At the HISS level, a regular Si atom (as a self-trapping site) near the interface of nitrided SiO2 on Si(001) (1.3 Å into the amorphous SiO2 from interface 1, at a site bonded to 2 N + 2 O) (remark: one site in one model; shallow levels aren't counted) shows a thermodynamically stable charge state across the entire band gap of Si of 0.00 e. According to HISS, an O vacancy near the interface of Al2O3/SiO2 on Si(001) (0.0 Å into the amorphous SiO2 from interface 4, the lower (001) face of Si against SiO2, at a site bonded to 2 Si) (remark: one site in one model; shallow levels aren't counted) has a thermodynamically stable charge state across the entire band gap of Si of 0.00 e. At the HISS level, interstitial H near the interface of HfSiO4 on Si(001) (0.2 Å into the amorphous HfSiO4 from interface 1, the upper (001) face of Si against HfSiO4, bonded to 1 Si at charge +1, bonded to 1 Si at charge -1) (remark: one site in one model; shallow levels aren't counted) shows a thermodynamically stable charge state across the entire band gap of Si of 1 e. At the TASK level, a Si dangling bond (backed by three Si) with N in place of the Si near the interface of Si2N2O on Si(001) (1.0 Å into the Si from interface 2) (remark: one site in one model; shallow levels aren't counted) shows a thermodynamically stable charge state across the entire band gap of Si of 0.00 e. According to r2SCAN, the As_Si substitution at a Si dangling-bond site with two N and one O neighbours, near the Si4O5N2/Si(001) interface (4.1 Å into the amorphous Si4O5N2 from interface 1) (remark: one site in one model; shallow levels aren't counted) has a thermodynamically stable charge state across the entire band gap of Si of 0.00 e. At the HSE06 level, an O vacancy near the interface of Hf0.5Zr0.5O2/SiO2 on Si(001) (1.3 Å into the amorphous SiO2 from interface 4, the lower (001) face of Si against SiO2, at a site bonded to 2 Si) (remark: one site in one model; shallow levels aren't counted) shows a thermodynamically stable charge state across the entire band gap of Si of 0.00 e. According to r2SCAN, the fluorine–oxygen-vacancy complex in the vicinity of the Si(001)–HfO2 interface (2.7 Å into the amorphous HfO2 from interface 1, the upper (001) face of Si against HfO2) (remark: one site in one model; shallow levels aren't counted; a nearby site is lower; a lower state of another sort isn't counted) has a thermodynamically stable charge state across the entire band gap of Si of 1 e. According to HISS, the oxygen–nitrogen-vacancy complex in the vicinity of the Si(001)–Si3N4 interface (0.3 Å into the amorphous Si3N4 from interface 1) (remark: one site in one model; shallow levels aren't counted; the defect moves or rebonds away from this site; includes a wider rearrangement of the stack; its depth differs with its charge) has a thermodynamically stable charge state across the entire band gap of Si of 1 e. According to HISS, interstitial O in the Al2O3/Si(001) interface region (5.2 Å into the amorphous Al2O3 from interface 2, the lower (001) face of Si against Al2O3, bonded to 2 Al + 1 O at charge 0, bonded to 3 Al at charge -2) (remark: one site in one model; shallow levels aren't counted; its depth differs with its charge) has a thermodynamically stable charge state across the entire band gap of Si of -2 e.